{"formula": "aqueous conversion of [Cd(C5H7O2)(H2O)5]⁺ (pentagonal bipyramidal, singlet, ligand bound by 2 carbonyl O) to [Cd(C5H7O2)(H2O)3]⁺ (trigonal bipyramidal, singlet, ligand bound by 2 carbonyl O)", "case": "balanced by liquid water; ligand, in any protonation state: acetylacetonate", "xc": "ωB97M-V/SMD//B3LYP-D4 with no outer waters", "remark": "not checked against measurements", "change in standard Gibbs free energy at 25 °C [kJ/mol]": -10.0}
{"formula": "conversion of singlet octahedral [GaF4(H2O)2]⁻ to singlet trigonal bipyramidal [GaF4(H2O)]⁻ in aqueous solution", "case": "any H2O consumed or released counted as liquid water", "xc": "ωB97M-V/SMD//B3LYP-D4 with no outer waters", "remark": "not checked against measurements", "change in standard Gibbs free energy at 25 °C [kJ/mol]": -4.5}
{"formula": "aqueous conversion of [Fe(C2H8N2)2(H2O)2]³⁺ (octahedral, doublet, ligand bound by 4 amine N) to [Fe(C2H9N2)2(OH)2(H2O)2]³⁺ (octahedral, sextet, ligand bound by 2 amine N, protonated at amine N ×2)", "case": "balanced by liquid water; ligand, in any protonation state: ethylenediamine", "xc": "LC-ωPBE-D3(BJ)/SMD//B3LYP-D4 with no outer waters", "remark": "not checked against measurements", "change in standard Gibbs free energy at 25 °C [kJ/mol]": 13.5}
{"formula": "the aqueous conversion of [SiO2F2]²⁻ (tetrahedral, singlet) to [SiOF2(OH)2]²⁻ (trigonal bipyramidal, singlet)", "case": "balanced by liquid water", "xc": "PBE0-D3(BJ)/SMD//B3LYP-D4 with no outer waters", "remark": "not checked against measurements", "change in standard Gibbs free energy at 25 °C [kJ/mol]": 15.9}
{"formula": "aqueous conversion of [TiCl(OH)3(H2O)2] (distorted octahedral, singlet) to [TiCl(OH)3] (tetrahedral, singlet)", "case": "any H2O consumed or released counted as liquid water", "xc": "ωB97M-V/SMD//B3LYP-D4 with no outer waters", "remark": "not checked against measurements", "change in standard Gibbs free energy at 25 °C [kJ/mol]": 0.6}
{"formula": "the aqueous conversion of [Fe(H2NSO3)(H2O)5]²⁺ (octahedral, sextet, ligand bound by 1 sulfuryl O) to [Fe(H3NSO3)(OH)(H2O)4]²⁺ (octahedral, sextet, ligand bound by 1 sulfuryl O, protonated at amide N)", "case": "balanced by liquid water; ligand, in any protonation state: sulfamate", "xc": "ωB97M-V/SMD//B3LYP-D4 with no outer waters", "remark": "not checked against measurements", "change in standard Gibbs free energy at 25 °C [kJ/mol]": 10.9}
{"formula": "aqueous conversion of [Y(OH)4(H2O)2]⁻ (distorted octahedral, singlet) to [Y(OH)4(H2O)]⁻ (trigonal bipyramidal, singlet)", "case": "any H2O consumed or released counted as liquid water", "xc": "LC-ωPBE-D3(BJ)/SMD//B3LYP-D4 with no outer waters", "remark": "not checked against measurements", "change in standard Gibbs free energy at 25 °C [kJ/mol]": -14.5}
{"formula": "the aqueous conversion of C4H5O6⁻ (singlet, protonated at alcohol O ×2 and carboxyl O) to C4H5O6⁻ (singlet, closed by a hydrogen bond from an acidic OH to another of its oxygens, protonated at alcohol O ×2 and carboxyl O)", "case": "ligand, in any protonation state: L-tartrate", "xc": "ωB97M-V/SMD//B3LYP-D4 with no outer waters", "remark": "not checked against measurements", "change in standard Gibbs free energy at 25 °C [kJ/mol]": -9.7}